First-principles data

## V5Hf (P-3m1, trigonal), cell parameters taken from NbV5
PBEsol results
near-Fermi-level density of states (DOS, window half-width ≈ 0.2 eV): 1.551 states/eV per atom
unscreened plasma energy averaged over polarisation directions: 4.954 eV
bare in-plane plasma frequency ωp,ab: 4.695 eV
c-axis Drude plasma frequency: 5.436 eV
orientationally averaged ρλ figure of merit: 6.570 10⁻¹⁶ Ω m²
ρ0λ within the basal plane: 6.897 10⁻¹⁶ Ω m²